First-principles data

Crystal & Space group & Case & Theory & Remark & Substitution energy [eV] \\
\hline
alpha-cristobalite germania & P4$_{1}$2$_{1}$2 & In$_\text{Ge}$, 1 in 8 & LDA & doubtful: it includes the strain energy of another functional's geometry & 3.6 \\
LiCd$_{2}$GaSe$_{4}$ & I$\bar{4}$ & Pb$_\text{Li}$, 1 in 4 & r2SCAN+rVV10 & doubtful: it includes the strain energy of another functional's geometry & 3.5 \\
B2 ruthenium monosilicide & - & Cu$_\text{Si}$, 1 in 16 & PBEsol & doubtful & 1.2 \\
ScZrBi & I4/mmm & Ta$_\text{Zr}$, 1 in 10 & HSE06 & - & 0.8 \\
CaMg2MnSe4 & Fmmm & As substituting for Se (next to 1 Ca, 4 Mg and 1 Mn), 1 in 16 & SCAN+rVV10 & doubtful: it includes the strain energy of another functional's geometry & 2.2 \\
Ta$_{3}$B$_{2}$ & P4/mbm & Au$_\text{Ta}$ (12-fold site), 1 in 18 & AM05 & doubtful: it includes the strain energy of another functional's geometry & 1.6 \\
triiron aluminide (Fe$_{3}$Al) & P4/mmm & Mo$_\text{Fe}$ (next to 4 Al and 10 Fe), 1 in 24 & rMS-RPBEl & doubtful: it includes the strain energy of another functional's geometry & 2.4 \\
SrAu$_{3}$Zn$_{2}$ & P6/mmm & Sn$_\text{Zn}$, 1 in 12 & WC & doubtful: it includes the strain energy of another functional's geometry & 0.2 \\
SrMg$_{2}$PtGe & I4mm & In$_\text{Mg}$, 1 in 10 & r2SCAN & - & -0.3 \\
MgTiGa$_{2}$ & P4/mmm & Al$_\text{Mg}$, 1 in 8 & r2SCAN & doubtful & -0.1 \\
TiTa$_{5}$C$_{3}$ & R3 & Mo$_\text{Ta}$ (site 2 of 3), 1 in 20 & WC & doubtful: it includes the strain energy of another functional's geometry & 0.6 \\
V5S8 & C2/m & Cu substituting for V (site 1 of 3), 1 in 10 & r2SCAN & doubtful & 2.7 \\
tetragonal scheelite BVO & I4$_{1}$/a & As$_\text{Bi}$, 1 in 4 & r2SCAN+SOC & - & 0.8 \\
ZrCu$_{2}$Ga & P6$_{3}$/mmc & Hf$_\text{Zr}$, 1 in 8 & SevenNet-l3i5 (machine-learned potential) & - & 0.2 \\
FeCoNiAl & F$\bar{4}$3m & Ru$_\text{Co}$, 1 in 8 & HSE06 & doubtful: it includes the strain energy of another functional's geometry & -0.3 \\
Cd$_{3}$Hg$_{4}$Te$_{7}$ & Cm & Ag$_\text{Hg}$ (site 2 of 4), 1 in 8 & PBEsol & - & 0.5 \\